The (10-10) facet of Ta2Co3Sn in P63/mmc (film thickness 8.6 Å) was studied in DFT-r2SCAN, where its vacuum work function equals 4.49 eV. The (110) facet of Ti2TaMn3 in P4/mmm (film thickness 8.4 Å) was studied in DFT-r2SCAN (remark: doubtful), where its vacuum work function equals 4.67 eV. The (110) facet of FeZn in P4/mmm (film thickness 10.7 Å) was studied in HISS (remark: doubtful: the cells may be in different spin or electronic states, so their differences needn't come from the stated change), where its vacuum work function equals 4.11 eV. The (11-20) surface of Pt2Ag in P-3m1 (12.4 Å film) was studied in DFT-HSE06, where its vacuum work function equals 4.86 eV. The (11-20) facet of Zr4AsN2S in P-6m2 (film thickness 6.8 Å) was studied in DFT-PBEsol, where its vacuum work function equals 3.38 eV. Within DFT-r2SCAN, the (110) facet of Mn2FePtNi2 in P4mm (film thickness 5.8 Å) is found to have a vacuum work function of 4.62 eV. Within DFT-r2SCAN, the (100) surface of Au7CuAl2 in I4/mmm (6.2 Å film) is found to have a vacuum work function of 4.67 eV. A (100)-oriented film of FeIr2Rh (approximately 8 Å in thickness, {110}-oriented with respect to the parent tetragonal axes) was studied in DFT (LDA), where its vacuum work function equals 5.20 eV.